YZrAu2 (space group Amm2) was studied in r²SCAN, where its absorption of a small sphere in water (400 to 700 nm) equals 23 μm²/μm³ and its absorption of a small sphere in water (700 to 1350 nm) equals 5.6 μm²/μm³.